Calculated properties

| Compound | Symmetry | Case | Functional | Remark | ω_max(Γ) [1/cm] |
|---|---|---|---|---|---|
| TaIr2Cu | I4/mmm | biaxially strained by +1.6% in the (001) plane | HSE06 | without LO-TO splitting | 209 |
| CsBrI2 | R-3m | - | r²SCAN | without LO-TO splitting | 134 |
| ZrNi2Si2 | I4/mmm | - | PBEsol | without LO-TO splitting | 501 |
| Cs2OsO2Cl4 | C2/m | - | r²SCAN+D3(BJ)-ATM | without LO-TO splitting | 946 |
| MgHg2WN4 | I-42m | - | r²SCAN | without LO-TO splitting | 871 |
| Zr6InZn | Pm-3 | - | PBEsol | without LO-TO splitting | 247 |
| LaFe2SiP | I4mm | - | SevenNet-l3i5 (machine-learned potential) | without LO-TO splitting | 406 |
| ZnGa2SiAs4 | I-42m | biaxially strained by +2% in the (100) plane, cell otherwise fixed | HISS | without LO-TO splitting | 391 |
| Pb5Se4Te | R-3m | biaxially strained by +1% in the (0001) plane | GFN1-xTB (tight binding) | without LO-TO splitting | 189 |
| MgZn2S2Se | I-4m2 | - | PET-OMAD-S+D3(BJ) (machine-learned potential) | without LO-TO splitting | 376 |
| TaPt | Cmcm | +3% biaxial strain in the (010) plane | LDA | without LO-TO splitting | 177 |
| Li2RaSiS4 | I-42m | - | r²SCAN | without LO-TO splitting | 506 |
| Cr2InB2 | Cmmm | - | r²SCAN | without LO-TO splitting | 899 |
| CdSn2As2 | R-3m | - | LDA | without LO-TO splitting | 180 |
| Cd2Zn2STe3 | Pm | with the lattice vectors of Hg2Zn2STe3 | PBEsol | without LO-TO splitting | 246 |
| InAl3P4 | Pmm2 | - | SevenNet-l3i5 (machine-learned potential) | without LO-TO splitting | 401 |